DFT results

Within PBEsol on rescaled r²SCAN geometries, S trapped at a vacancy of W in WSi2 in I4/mmm (remark: not checked against measurements) is found to have a log10 of the vacancy concentration per host atom required to trap 50% of the S at 100 °C of -67.4, a log10 of the vacancy concentration per host atom required to trap 50% of the S at 400 °C of -37.8 and a log10 of the vacancy concentration per host atom required to trap 50% of the S at 800 °C of -24.0.

Within r²SCAN+rVV10 on rescaled r²SCAN geometries, one S atom captured by the Sc monovacancy in ScAl in #221 (remark: not checked against measurements) is found to have a log10 of the vacancy concentration per host atom required to trap 50% of the S at 100 °C of -9.4, a log10 of the vacancy concentration per host atom required to trap 50% of the S at 400 °C of -5.8 and a log10 of the vacancy concentration per host atom required to trap 50% of the S at 800 °C of -4.2.

Within RPBE on rescaled r²SCAN geometries, one S atom captured by the Ti monovacancy in TiSi₂ in #63 (remark: not checked against measurements) is found to have a log10 of the vacancy concentration per host atom required to trap 50% of the S at 100 °C of -39.2, a log10 of the vacancy concentration per host atom required to trap 50% of the S at 400 °C of -21.9 and a log10 of the vacancy concentration per host atom required to trap 50% of the S at 800 °C of -13.8.

Within r²SCAN+rVV10 on rescaled r²SCAN geometries, one S atom captured by the Ti monovacancy in TiC in #225 (remark: not checked against measurements; the lowest interstitial has a host atom off its site, which may take a high barrier to reach; in the undisturbed crystal it would dissolve less, bind to vacancies much more strongly and perhaps move faster; the lone vacancy reconstructs, with host C displaced off the lattice sites) is found to have a log10 of the vacancy concentration per host atom required to trap 50% of the S at 100 °C of -51.1, a log10 of the vacancy concentration per host atom required to trap 50% of the S at 400 °C of -27.9 and a log10 of the vacancy concentration per host atom required to trap 50% of the S at 800 °C of -17.1.